Relaxed structures from a DFT study of Ru(EtCp)2 adsorbed on bare monoclinic HfO2(001)

They can include metastable forms and reference structures, such as a clean host or a free molecule. Learned potentials proposed many of the starting structures, and made any amorphous part.

A slab (C14H18Hf32O64Ru), relaxed in r2SCAN+rVV10 with the first 24 atoms held:
129
Lattice="10.179 0 0 0 10.3684 0 0 0 34" pbc="T T F"
O 4.043 3.686 5
O 9.132 3.686 5
O 4.043 8.87 5
O 9.132 8.87 5
O 1.29 1.035 5.263
O 6.38 1.035 5.263
O 1.29 6.219 5.263
O 6.38 6.219 5.263
Hf 2.806 4.949 5.895
Hf 7.896 4.949 5.895
Hf 2.806 10.133 5.895
Hf 7.896 10.133 5.895
Hf 0.106 2.399 6.099
Hf 5.196 2.399 6.099
Hf 0.106 7.583 6.099
Hf 5.196 7.583 6.099
O 1.55 3.67 6.667
O 6.64 3.67 6.667
O 1.55 8.854 6.667
O 6.64 8.854 6.667
O 3.633 1.3 6.998
O 8.723 1.3 6.998
O 3.633 6.484 6.998
O 8.723 6.484 6.998
O 3.923 3.966 7.596
O 9.017 3.968 7.589
O 3.924 9.151 7.6
O 9.02 9.151 7.588
O 0.871 1.605 7.989
O 5.958 1.608 7.994
O 0.873 6.789 7.986
O 5.96 6.789 7.99
Hf 2.46 2.819 8.475
Hf 7.554 2.818 8.468
Hf 2.459 8.004 8.477
Hf 7.557 8.001 8.467
Hf 4.744 0.239 8.82
Hf 9.835 0.237 8.819
Hf 4.742 5.423 8.815
Hf 9.835 5.423 8.816
O 1.233 4.187 9.289
O 6.321 4.184 9.281
O 1.238 9.374 9.289
O 6.335 9.382 9.27
O 3.193 1.321 9.729
O 8.281 1.323 9.732
O 3.194 6.507 9.732
O 8.286 6.507 9.724
O 3.581 3.858 10.219
O 8.673 3.863 10.197
O 3.591 9.049 10.225
O 8.692 9.051 10.194
O 0.469 6.199 10.642
O 5.54 6.172 10.649
O 0.456 1.008 10.654
O 5.535 0.984 10.671
Hf 7.13 4.948 11.108
Hf 2.044 4.96 11.122
Hf 7.136 10.127 11.106
Hf 2.054 10.155 11.124
Hf 4.309 2.363 11.478
Hf 9.389 2.369 11.463
Hf 4.324 7.549 11.47
Hf 9.428 7.572 11.46
O 0.799 3.602 11.931
O 5.919 3.566 11.926
O 5.969 8.7 11.879
O 0.859 8.766 11.938
O 7.949 6.417 12.335
O 2.831 1.244 12.352
O 7.907 1.227 12.358
O 2.843 6.425 12.364
O 3.142 3.915 12.946
O 8.25 3.891 12.905
O 8.294 9.073 12.901
O 3.183 9.109 12.989
O 0.088 1.539 13.275
O 5.178 1.554 13.325
O 0.147 6.725 13.274
O 5.223 6.695 13.274
Hf 1.548 2.814 13.811
Hf 6.685 2.796 13.806
Hf 6.737 7.928 13.767
Hf 1.603 7.998 13.83
Hf 9.078 5.422 14.022
Hf 9.037 0.244 14.058
Hf 3.962 0.264 14.145
Hf 3.968 5.431 14.069
O 5.629 9.338 14.545
O 5.553 4.191 14.646
O 0.382 4.175 14.697
O 0.412 9.366 14.663
O 2.619 1.545 14.905
O 7.854 6.662 14.949
O 7.811 1.533 14.964
O 2.764 6.747 14.962
H 3.353 3.705 15.868
H 5.686 0.872 16.153
H 4.247 8.915 16.366
H 7.274 9.479 16.471
H 9.069 9.376 16.56
C 4.748 0.742 16.688
C 3.989 9.868 16.807
C 3.443 4.064 16.903
H 3.743 5.115 16.927
C 8.132 9.273 17.12
H 5.455 3.347 17.193
H 2.445 3.993 17.337
H 8.078 8.222 17.407
C 4.115 1.726 17.521
C 4.465 3.178 17.622
C 2.916 10.113 17.719
H 8.175 0.881 17.972
H 2.17 9.391 18.012
C 2.999 1.096 18.15
C 8.128 10.213 18.319
Ru 4.859 0.05 18.708
H 4.508 3.474 18.674
H 2.321 1.58 18.838
H 9.037 10.043 18.911
H 6.333 7.918 18.986
C 6.946 10.059 19.227
C 6.188 8.869 19.475
C 6.404 0.714 20.073
H 6.759 1.733 20.122
C 5.191 9.156 20.456
C 5.324 0.161 20.828
H 4.466 8.459 20.847
H 4.722 0.684 21.555

A slab (C14H18Hf32O64Ru), relaxed in r2SCAN+rVV10 with the first 24 atoms held:
129
Lattice="10.179 0 0 0 10.3684 0 0 0 34" pbc="T T F"
O 4.043 3.686 5
O 9.132 3.686 5
O 4.043 8.87 5
O 9.132 8.87 5
O 1.29 1.035 5.263
O 6.38 1.035 5.263
O 1.29 6.219 5.263
O 6.38 6.219 5.263
Hf 2.806 4.949 5.895
Hf 7.896 4.949 5.895
Hf 2.806 10.133 5.895
Hf 7.896 10.133 5.895
Hf 0.106 2.399 6.099
Hf 5.196 2.399 6.099
Hf 0.106 7.583 6.099
Hf 5.196 7.583 6.099
O 1.55 3.67 6.667
O 6.64 3.67 6.667
O 1.55 8.854 6.667
O 6.64 8.854 6.667
O 3.633 1.3 6.998
O 8.723 1.3 6.998
O 3.633 6.484 6.998
O 8.723 6.484 6.998
O 3.923 3.966 7.596
O 9.017 3.968 7.589
O 3.923 9.151 7.6
O 9.019 9.151 7.588
O 0.871 1.605 7.989
O 5.958 1.608 7.994
O 0.873 6.789 7.986
O 5.96 6.79 7.99
Hf 2.459 2.82 8.476
Hf 7.553 2.819 8.468
Hf 2.458 8.005 8.477
Hf 7.556 8.002 8.467
Hf 4.744 0.239 8.82
Hf 9.835 0.237 8.819
Hf 4.742 5.424 8.816
Hf 9.834 5.424 8.816
O 1.233 4.188 9.289
O 6.321 4.185 9.281
O 1.237 9.375 9.29
O 6.334 9.383 9.27
O 3.193 1.322 9.728
O 8.281 1.323 9.732
O 3.194 6.508 9.732
O 8.286 6.508 9.724
O 3.58 3.859 10.219
O 8.673 3.863 10.196
O 3.591 9.049 10.226
O 8.691 9.052 10.194
O 0.468 6.2 10.642
O 5.539 6.173 10.649
O 0.456 1.009 10.653
O 5.535 0.985 10.671
Hf 7.13 4.949 11.108
Hf 2.043 4.96 11.122
Hf 7.135 10.128 11.107
Hf 2.054 10.156 11.124
Hf 4.309 2.364 11.478
Hf 9.388 2.369 11.462
Hf 4.324 7.55 11.47
Hf 9.427 7.572 11.46
O 0.798 3.603 11.931
O 5.918 3.567 11.926
O 5.968 8.701 11.88
O 0.858 8.767 11.939
O 7.949 6.418 12.335
O 2.831 1.246 12.352
O 7.905 1.229 12.358
O 2.843 6.425 12.364
O 3.141 3.916 12.947
O 8.25 3.893 12.905
O 8.293 9.075 12.901
O 3.182 9.111 12.99
O 0.087 1.54 13.275
O 5.177 1.557 13.325
O 0.147 6.726 13.274
O 5.222 6.696 13.274
Hf 1.547 2.815 13.81
Hf 6.684 2.797 13.806
Hf 6.736 7.93 13.768
Hf 1.601 8 13.831
Hf 9.077 5.424 14.022
Hf 9.037 0.245 14.058
Hf 3.962 0.265 14.145
Hf 3.967 5.433 14.069
O 5.629 9.341 14.546
O 5.554 4.193 14.646
O 0.38 4.176 14.698
O 0.411 9.368 14.664
O 2.616 1.544 14.904
O 7.854 6.665 14.949
O 7.811 1.535 14.964
O 2.762 6.749 14.961
H 3.352 3.708 15.848
H 5.686 0.886 16.154
H 4.263 8.921 16.379
H 7.268 9.485 16.472
H 9.062 9.376 16.558
C 4.748 0.753 16.688
C 3.998 9.875 16.814
C 3.428 4.07 16.883
H 3.719 5.124 16.909
C 8.126 9.284 17.123
H 5.44 3.365 17.19
H 2.426 3.993 17.307
H 8.07 8.235 17.422
C 4.107 1.738 17.515
C 4.448 3.191 17.612
C 2.922 10.118 17.723
H 8.175 0.901 17.953
H 2.18 9.392 18.019
C 2.994 1.104 18.146
C 8.129 10.237 18.311
Ru 4.863 0.076 18.712
H 4.481 3.491 18.664
H 2.312 1.587 18.83
H 9.041 10.074 18.901
H 6.339 7.949 19.022
C 6.952 10.095 19.227
C 6.196 8.908 19.497
C 6.413 0.762 20.059
H 6.766 1.782 20.089
C 5.203 9.21 20.478
C 5.337 0.22 20.828
H 4.481 8.518 20.884
H 4.737 0.754 21.548

A slab (C14H18Hf32O64Ru), relaxed in r2SCAN+rVV10 with the first 24 atoms held:
129
Lattice="10.179 0 0 0 10.3684 0 0 0 34" pbc="T T F"
O 4.043 3.686 5
O 9.132 3.686 5
O 4.043 8.87 5
O 9.132 8.87 5
O 1.29 1.035 5.263
O 6.38 1.035 5.263
O 1.29 6.219 5.263
O 6.38 6.219 5.263
Hf 2.806 4.949 5.895
Hf 7.896 4.949 5.895
Hf 2.806 10.133 5.895
Hf 7.896 10.133 5.895
Hf 0.106 2.399 6.099
Hf 5.196 2.399 6.099
Hf 0.106 7.583 6.099
Hf 5.196 7.583 6.099
O 1.55 3.67 6.667
O 6.64 3.67 6.667
O 1.55 8.854 6.667
O 6.64 8.854 6.667
O 3.633 1.3 6.998
O 8.723 1.3 6.998
O 3.633 6.484 6.998
O 8.723 6.484 6.998
O 3.924 3.974 7.596
O 9.018 3.955 7.578
O 3.922 9.149 7.614
O 9.026 9.156 7.557
O 0.878 1.6 7.987
O 5.96 1.589 8.007
O 0.879 6.778 7.963
O 5.963 6.777 7.986
Hf 7.572 7.986 8.444
Hf 2.47 2.807 8.475
Hf 7.554 2.812 8.469
Hf 2.459 7.989 8.482
Hf 4.751 0.221 8.849
Hf 9.84 0.231 8.811
Hf 4.729 5.435 8.818
Hf 9.856 5.401 8.796
O 1.233 4.145 9.308
O 6.298 4.178 9.292
O 6.293 9.306 9.324
O 1.257 9.385 9.287
O 8.267 1.3 9.734
O 3.177 6.471 9.7
O 8.308 6.482 9.684
O 3.185 1.302 9.761
O 8.705 9.037 10.081
O 3.58 3.832 10.211
O 8.642 3.83 10.17
O 3.618 9.046 10.258
O 0.529 6.216 10.564
O 0.443 1.01 10.669
O 5.523 0.973 10.708
O 5.56 6.235 10.688
Hf 7.114 4.918 11.081
Hf 2.079 4.994 11.102
Hf 7.167 10.102 11.098
Hf 2.07 10.176 11.128
Hf 9.499 7.598 11.355
Hf 4.28 2.349 11.509
Hf 9.337 2.337 11.493
Hf 4.436 7.66 11.556
O 5.827 3.606 11.949
O 0.95 8.72 11.869
O 0.625 3.786 11.963
O 5.996 8.834 12.123
O 8.002 6.426 12.246
O 2.949 6.491 12.325
O 7.83 1.187 12.373
O 2.704 1.33 12.419
O 8.475 9.025 12.644
O 8.161 3.852 12.824
O 3.065 3.975 12.867
O 3.172 9.217 13.032
O 0.201 6.727 13.184
O 10.168 1.586 13.3
O 5.061 1.548 13.42
O 5.292 6.847 13.457
Hf 1.426 2.899 13.744
Hf 7.138 7.713 13.711
Hf 6.587 2.819 13.836
Hf 9.249 5.258 13.85
Hf 1.627 8.014 13.791
Hf 3.973 5.466 14.006
Hf 8.896 0.142 14.089
Hf 3.599 0.503 14.288
O 0.439 9.395 14.58
O 5.408 4.179 14.701
O 0.399 4.186 14.803
O 7.789 1.675 14.931
O 7.991 6.304 14.869
O 2.691 6.632 14.926
O 2.465 1.874 15.029
H 5.021 8.486 15.04
O 7.525 9.208 14.985
H 6.241 0.565 15.693
C 4.714 9.233 15.762
C 5.312 0.148 16.083
H 2.737 8.39 16.32
C 3.406 9.238 16.323
H 4.393 2.979 16.641
C 4.383 0.871 16.884
Ru 6.751 8.901 16.879
C 3.231 0.081 17.012
H 8.887 0.852 17.03
H 10.158 9.986 17.142
H 6.747 2.335 17.226
H 7.035 6.107 17.201
C 4.583 2.247 17.433
H 9.246 7.619 17.368
H 2.326 0.386 17.516
C 9.61 0.379 17.702
C 7.121 7.029 17.758
C 8.3 7.836 17.843
H 0.137 1.153 18.009
C 5.984 2.48 17.994
H 3.826 2.426 18.202
H 6.081 3.498 18.373
C 6.07 7.692 18.486
H 5.05 7.347 18.579
C 7.974 9.02 18.591
H 6.198 1.788 18.813
C 8.892 10.156 18.914
C 6.591 8.907 19.001
H 8.318 0.57 19.417
H 6.045 9.646 19.569
H 9.63 9.798 19.642

A slab (C14H18Hf32O64Ru), relaxed in r2SCAN+rVV10 with the first 24 atoms held:
129
Lattice="10.179 0 0 0 10.3684 0 0 0 34" pbc="T T F"
O 4.043 3.686 5
O 9.132 3.686 5
O 4.043 8.87 5
O 9.132 8.87 5
O 1.29 1.035 5.263
O 6.38 1.035 5.263
O 1.29 6.219 5.263
O 6.38 6.219 5.263
Hf 2.806 4.949 5.895
Hf 7.896 4.949 5.895
Hf 2.806 10.133 5.895
Hf 7.896 10.133 5.895
Hf 0.106 2.399 6.099
Hf 5.196 2.399 6.099
Hf 0.106 7.583 6.099
Hf 5.196 7.583 6.099
O 1.55 3.67 6.667
O 6.64 3.67 6.667
O 1.55 8.854 6.667
O 6.64 8.854 6.667
O 3.633 1.3 6.998
O 8.723 1.3 6.998
O 3.633 6.484 6.998
O 8.723 6.484 6.998
O 3.925 3.968 7.593
O 9.013 3.965 7.594
O 3.931 9.152 7.587
O 9.012 9.152 7.602
O 0.869 1.608 7.993
O 5.961 1.604 7.989
O 0.874 6.787 7.987
O 5.963 6.788 7.984
Hf 2.463 2.818 8.471
Hf 7.549 2.819 8.475
Hf 2.467 8.001 8.466
Hf 7.546 8.006 8.478
Hf 4.745 0.237 8.82
Hf 9.834 0.241 8.821
Hf 4.745 5.426 8.816
Hf 9.832 5.422 8.812
O 1.227 4.176 9.291
O 6.319 4.184 9.291
O 1.245 9.384 9.267
O 6.326 9.375 9.295
O 3.192 1.323 9.732
O 8.282 1.322 9.731
O 3.198 6.509 9.721
O 8.289 6.51 9.726
O 3.578 3.862 10.208
O 8.669 3.858 10.213
O 3.605 9.054 10.19
O 8.681 9.055 10.231
O 0.454 6.174 10.641
O 5.564 6.207 10.636
O 0.449 0.992 10.672
O 5.545 1.013 10.657
Hf 2.036 4.947 11.114
Hf 7.131 4.957 11.12
Hf 2.048 10.129 11.105
Hf 7.144 10.163 11.128
Hf 4.299 2.369 11.471
Hf 9.396 2.367 11.481
Hf 4.346 7.577 11.457
Hf 9.421 7.551 11.46
O 5.871 3.616 11.938
O 0.891 8.692 11.868
O 5.953 8.775 11.949
O 0.811 3.588 11.956
O 2.874 6.413 12.327
O 2.822 1.22 12.361
O 7.914 1.254 12.357
O 7.937 6.433 12.351
O 3.14 3.887 12.931
O 8.221 3.919 12.915
O 3.217 9.067 12.891
O 8.273 9.116 13.012
O 0.098 1.548 13.32
O 5.18 1.539 13.289
O 0.145 6.69 13.261
O 5.249 6.729 13.267
Hf 1.559 2.816 13.841
Hf 6.657 2.805 13.811
Hf 1.673 7.91 13.753
Hf 6.682 8.014 13.842
Hf 4.016 5.407 14.016
Hf 9.043 5.444 14.034
Hf 3.928 0.254 14.055
Hf 9.072 0.257 14.163
O 0.59 9.337 14.517
O 0.368 4.171 14.69
O 5.501 4.175 14.699
O 5.474 9.365 14.676
O 7.769 1.592 14.919
O 2.778 6.629 14.941
O 2.697 1.536 14.967
O 7.841 6.724 14.96
H 0.611 0.59 16.23
H 9.168 8.727 16.166
H 2.194 9.371 16.572
C 9.818 0.484 16.701
C 8.951 9.671 16.652
H 3.967 9.324 16.81
H 9.38 3.449 16.964
C 2.998 9.086 17.26
H 2.966 8.001 17.363
C 7.838 9.934 17.512
C 9.206 1.443 17.571
H 0.628 2.815 17.734
H 7.013 9.261 17.685
C 9.715 2.827 17.804
C 7.999 0.865 18.066
H 2.908 0.52 18.442
H 0.998 7.448 18.648
C 2.838 9.807 18.593
Ru 9.721 9.97 18.644
H 7.313 1.34 18.75
C 9.271 3.446 19.121
H 8.187 3.573 19.155
H 3.675 9.535 19.249
H 9.721 4.431 19.255
C 0.792 8.302 19.276
C 1.564 9.507 19.323
H 9.562 2.816 19.964
C 9.868 8.429 20.177
C 0.924 0.009 20.265
H 9.109 7.684 20.359
H 1.267 0.999 20.528
C 9.949 9.717 20.79
H 9.265 10.116 21.523

A slab (C14H18Hf32O64Ru), relaxed in r2SCAN+rVV10 with the first 24 atoms held:
129
Lattice="10.179 0 0 0 10.3684 0 0 0 34" pbc="T T F"
O 4.043 3.686 5
O 9.132 3.686 5
O 4.043 8.87 5
O 9.132 8.87 5
O 1.29 1.035 5.263
O 6.38 1.035 5.263
O 1.29 6.219 5.263
O 6.38 6.219 5.263
Hf 2.806 4.949 5.895
Hf 7.896 4.949 5.895
Hf 2.806 10.133 5.895
Hf 7.896 10.133 5.895
Hf 0.106 2.399 6.099
Hf 5.196 2.399 6.099
Hf 0.106 7.583 6.099
Hf 5.196 7.583 6.099
O 1.55 3.67 6.667
O 6.64 3.67 6.667
O 1.55 8.854 6.667
O 6.64 8.854 6.667
O 3.633 1.3 6.998
O 8.723 1.3 6.998
O 3.633 6.484 6.998
O 8.723 6.484 6.998
O 3.926 3.967 7.59
O 9.015 3.965 7.594
O 3.927 9.15 7.59
O 9.011 9.151 7.605
O 0.87 1.603 7.992
O 5.963 1.604 7.987
O 0.874 6.786 7.988
O 5.962 6.789 7.983
Hf 2.462 2.818 8.468
Hf 7.551 2.818 8.475
Hf 2.465 8.001 8.468
Hf 7.544 8.006 8.481
Hf 4.747 0.237 8.817
Hf 9.832 0.241 8.824
Hf 4.743 5.426 8.813
Hf 9.832 5.422 8.813
O 1.23 4.182 9.288
O 6.322 4.188 9.285
O 1.231 9.367 9.285
O 6.325 9.374 9.296
O 3.195 1.325 9.725
O 8.281 1.32 9.732
O 3.196 6.509 9.724
O 8.29 6.508 9.723
O 3.583 3.868 10.199
O 8.672 3.855 10.214
O 3.595 9.052 10.198
O 8.675 9.055 10.24
O 5.548 1.012 10.646
O 5.56 6.207 10.632
O 0.45 0.994 10.666
O 0.456 6.181 10.653
Hf 2.037 4.942 11.117
Hf 7.135 4.964 11.11
Hf 2.042 10.132 11.11
Hf 7.139 10.162 11.138
Hf 4.311 2.377 11.454
Hf 9.39 2.357 11.486
Hf 4.33 7.564 11.458
Hf 9.426 7.56 11.468
O 0.825 3.559 11.939
O 5.889 3.614 11.927
O 0.851 8.746 11.928
O 5.946 8.762 11.943
O 2.83 1.234 12.342
O 2.854 6.412 12.336
O 7.94 6.439 12.342
O 7.907 1.258 12.361
O 3.154 3.888 12.915
O 8.235 3.915 12.916
O 3.181 9.072 12.899
O 8.268 9.124 13.033
O 0.101 1.514 13.33
O 5.212 1.533 13.254
O 0.135 6.718 13.284
O 5.232 6.706 13.257
Hf 1.6 2.771 13.81
Hf 6.659 2.811 13.804
Hf 1.629 7.956 13.807
Hf 6.693 7.967 13.821
Hf 3.978 0.237 14.021
Hf 3.983 5.42 14.028
Hf 9.066 5.42 14.037
Hf 9.08 0.239 14.216
O 0.431 4.162 14.639
O 5.475 9.331 14.649
O 5.474 4.164 14.68
O 0.508 9.339 14.66
O 2.764 1.508 14.936
O 7.764 1.589 14.937
O 7.802 6.646 14.929
O 2.762 6.683 14.945
H 7.621 9.342 15.747
H 10.097 2.18 15.933
H 9.743 7.874 16.716
H 6.022 0.823 16.79
H 9.437 4.724 16.802
C 7.974 9.247 16.771
H 1.84 0.546 16.927
C 0.037 1.848 16.955
H 7.618 2.945 17.02
H 4.67 9.073 17.085
C 9.024 8.431 17.294
H 7.888 5.376 17.392
C 1.064 1.022 17.501
C 8.714 4.705 17.628
C 5.995 0.293 17.746
H 3.835 0.11 17.777
Ru 9.29 0.135 17.941
C 8.233 3.272 17.862
C 4.713 9.834 17.866
C 7.225 9.821 17.852
C 9.373 2.318 18.014
H 6.014 1.056 18.53
H 9.242 5.097 18.501
C 8.934 8.494 18.713
H 7.599 3.231 18.753
H 4.661 9.328 18.832
C 0.869 0.974 18.912
C 7.835 9.342 19.054
C 9.902 1.772 19.226
H 9.593 7.997 19.408
H 1.476 0.427 19.617
H 7.517 9.596 20.055
H 9.49 1.932 20.212

A slab (C14H18Hf32O64Ru), relaxed in r2SCAN+rVV10 with the first 24 atoms held:
129
Lattice="10.179 0 0 0 10.3684 0 0 0 34" pbc="T T F"
O 4.043 3.686 5
O 9.132 3.686 5
O 4.043 8.87 5
O 9.132 8.87 5
O 1.29 1.035 5.263
O 6.38 1.035 5.263
O 1.29 6.219 5.263
O 6.38 6.219 5.263
Hf 2.806 4.949 5.895
Hf 7.896 4.949 5.895
Hf 2.806 10.133 5.895
Hf 7.896 10.133 5.895
Hf 0.106 2.399 6.099
Hf 5.196 2.399 6.099
Hf 0.106 7.583 6.099
Hf 5.196 7.583 6.099
O 1.55 3.67 6.667
O 6.64 3.67 6.667
O 1.55 8.854 6.667
O 6.64 8.854 6.667
O 3.633 1.3 6.998
O 8.723 1.3 6.998
O 3.633 6.484 6.998
O 8.723 6.484 6.998
O 3.924 3.974 7.597
O 9.018 3.955 7.578
O 3.921 9.149 7.616
O 9.027 9.155 7.556
O 0.879 1.599 7.987
O 5.959 1.589 8.007
O 0.879 6.777 7.963
O 5.963 6.776 7.986
Hf 7.574 7.985 8.443
Hf 2.471 2.806 8.476
Hf 7.555 2.811 8.469
Hf 2.459 7.989 8.483
Hf 9.841 0.23 8.811
Hf 4.729 5.434 8.819
Hf 9.857 5.4 8.797
Hf 4.751 0.222 8.85
O 1.234 4.145 9.308
O 6.298 4.176 9.292
O 6.294 9.306 9.321
O 1.256 9.382 9.291
O 8.268 1.299 9.733
O 3.18 6.473 9.703
O 8.309 6.481 9.684
O 3.185 1.302 9.762
O 8.706 9.035 10.078
O 3.581 3.83 10.213
O 8.643 3.829 10.17
O 3.616 9.047 10.264
O 0.531 6.216 10.566
O 0.443 1.009 10.669
O 5.523 0.972 10.709
O 5.559 6.23 10.691
Hf 7.114 4.915 11.081
Hf 2.079 4.991 11.105
Hf 7.167 10.1 11.095
Hf 2.069 10.177 11.133
Hf 9.5 7.598 11.355
Hf 4.28 2.346 11.512
Hf 9.338 2.336 11.492
Hf 4.431 7.654 11.556
O 0.948 8.723 11.878
O 5.828 3.602 11.951
O 0.627 3.782 11.962
O 5.993 8.829 12.115
O 8.003 6.423 12.244
O 2.945 6.487 12.328
O 7.83 1.187 12.371
O 2.708 1.327 12.422
O 8.472 9.024 12.636
O 8.161 3.851 12.826
O 3.064 3.974 12.87
O 3.168 9.216 13.049
O 0.195 6.73 13.19
O 10.17 1.584 13.296
O 5.065 1.542 13.424
O 5.285 6.848 13.458
Hf 1.426 2.897 13.746
Hf 7.132 7.712 13.701
Hf 6.585 2.819 13.84
Hf 1.618 8.018 13.803
Hf 9.242 5.259 13.854
Hf 3.967 5.468 14.01
Hf 8.892 0.144 14.082
Hf 3.608 0.497 14.3
O 0.425 9.396 14.598
O 5.401 4.175 14.7
O 0.396 4.186 14.801
O 7.794 1.673 14.933
O 7.975 6.303 14.868
O 2.683 6.633 14.929
O 2.463 1.865 15.029
O 7.511 9.213 14.964
H 5.064 8.493 15.091
H 6.244 0.595 15.734
C 4.734 9.248 15.793
C 5.315 0.169 16.117
H 2.768 8.376 16.341
C 3.425 9.234 16.348
H 4.284 2.984 16.648
C 4.369 0.883 16.907
Ru 6.827 8.966 16.895
C 3.227 0.078 17.029
H 8.924 7.069 17.115
H 8.796 1.087 17.23
H 6.687 2.445 17.167
H 0.053 9.359 17.333
C 4.534 2.27 17.441
H 2.314 0.373 17.525
H 6.415 6.275 17.646
C 8.216 7.606 17.728
H 0.193 1.383 17.964
C 5.939 2.573 17.952
C 6.867 7.191 17.997
C 9.43 0.847 18.089
H 3.795 2.425 18.232
C 9.666 9.712 18.202
H 6.003 3.602 18.308
C 8.413 8.901 18.296
H 6.209 1.91 18.777
C 6.235 8.206 18.796
H 8.94 1.246 18.98
C 7.171 9.265 18.955
H 0.106 9.5 19.084
H 5.216 8.197 19.154
H 6.981 10.199 19.462
